First-principles data

- product complex for the gas-phase ligand-exchange reaction MoF$_6$ + In(CH$_3$)$_3$ → Mo(CH$_3$)F$_5$ + In(CH$_3$)$_2$F, spin multiplicity 1: PBE0-D3(BJ)//ωB97X-D3(BJ) (remark: not checked against measurements) H$_{rel}$ (298 K, separated reactants as zero) -112.9 kJ/mol
- reactant complex (RC) of the protolysis WBr5(g) + PH3(g) → W(PH2)Br4(g) + HBr(g), S = 1/2: PW6B95-D3(BJ)//ωB97X-D3(BJ) (remark: not checked against measurements; strong spin-orbit coupling is left out) H$_{rel}$ (298 K, separated reactants as zero) -77.8 kJ/mol